Simulation summary

DFT-r2SCAN run on PdAu3 (P63/mmc), Co substituting for Pd, 1 in 6 (remark: doubtful) finished: substitution energy = 0.71 eV
optB88-vdW run on ε-InSe (P-6m2), Cd substituting for Se (site 1 of 2), 1 in 16 (remark: doubtful: it includes the strain energy of another functional's geometry) finished: substitution energy = 2.08 eV
r2SCAN+D3(BJ)-ATM run on RuAsSe (P21), Ge substituting for As (site 1 of 2), 1 in 12 (remark: doubtful: it includes the strain energy of another functional's geometry) finished: substitution energy = 0.98 eV
DFT (LDA) run on In5GaAs4Sb2 (Pmm2), Al_In defect (site 1 of 5), 1 out of 10 (remark: doubtful: it includes the strain energy of another functional's geometry) finished: substitution energy = -0.44 eV
DFT-r2SCAN run on Pd5Al2 (C2/c), Pt substituting for Pd (12-fold site), 1 in 20 finished: substitution energy = -0.20 eV
optB88-vdW run on YSc2InN (P2/m), Ti_Sc defect, 1 out of 12 (remark: doubtful: it includes the strain energy of another functional's geometry) finished: substitution energy = 0.86 eV
BEEF-vdW run on Ca2Ag4ZnGa3 (C222), Ge_Ga defect (4-fold site), 1 out of 9 (remark: doubtful: it includes the strain energy of another functional's geometry) finished: substitution energy = 0.29 eV
SOGGA11 run on W2P3 (C2/m), Se_P defect (site 1 of 3), 1 out of 18 (remark: doubtful: it includes the strain energy of another functional's geometry) finished: substitution energy = 0.53 eV
r2SCAN+SOC run on HfRuCoAl (F-43m), Sn_Al defect, 1 out of 8 finished: substitution energy = 1.22 eV
r2SCAN+D3(BJ)-ATM+SOC run on Ti4TaAl2C3 (R3m), Cl_C defect (site 3 of 3), 1 out of 12 (remark: doubtful: it includes the strain energy of another functional's geometry) finished: substitution energy = 1.40 eV
MACE-MPA-0 (machine-learned potential) run on In3N2P (P1), Ge_N defect (site 3 of 4), 1 out of 8 finished: substitution energy = 0.37 eV
r2SCAN+SOC run on Hg7Se3Te4 (Cm), Ga_Hg defect (site 6 of 7), 1 out of 21 (remark: doubtful: it includes the strain energy of another functional's geometry) finished: substitution energy = -0.17 eV
DFT (LDA) run on Ba4Zn3Ge (Pmm2), Al_Ge defect, 1 out of 4 (remark: doubtful: it includes the strain energy of another functional's geometry) finished: substitution energy = 0.95 eV
PET-OMAD-S (machine-learned potential) run on In2PbCl2Br2 (P-1), Ga substituting for Pb, 1 in 5 (remark: doubtful: it includes the strain energy of another functional's geometry) finished: substitution energy = 1.10 eV
MACE-MPA-0 (machine-learned potential) run on Si2GeSn (R-3m), Co_Si defect (next to 3 Ge and 1 Sn), 1 out of 16 finished: substitution energy = 1.22 eV
DFT-PBEsol run on Ti2NbAl3 (Cmmm), Zn_Al defect (next to 4 Al, 2 Nb and 6 Ti), 1 out of 18 finished: substitution energy = 0.41 eV
PET-OMAD-S (machine-learned potential) run on Na3Ca3InP4 (P63mc), Li_Na defect, 1 out of 12 finished: substitution energy = -0.23 eV
r2SCAN+rVV10 run on Nb2C (P-3m1), Bi_Nb defect, 1 out of 18 finished: substitution energy = 4.14 eV
DFT-PBEsol run on CuAlSTe (Cc), Se_Te defect, 1 out of 10 finished: substitution energy = -0.64 eV
vdW-DF run on SrCuBi (P63/mmc), Co_Cu defect, 1 out of 8 (remark: doubtful: it includes the strain energy of another functional's geometry) finished: substitution energy = 1.24 eV
DFT-r2SCAN run on rock-salt InAs (Fm-3m), Ir substituting for In, 1 in 16 (remark: doubtful) finished: substitution energy = -0.13 eV
optB88-vdW run on ZrV2B2 (I4/mmm), Mo_V defect, 1 out of 10 (remark: doubtful: it includes the strain energy of another functional's geometry) finished: substitution energy = 0.17 eV
DFT-HSE06 run on CaGeO3 perovskite (Pnma), Sn_Ge defect, 1 out of 8 finished: substitution energy = 0.38 eV
MACE-MPA-0 (machine-learned potential) run on MgHgO2 (R-3m), Cu substituting for Mg, 1 in 13 finished: substitution energy = 4.92 eV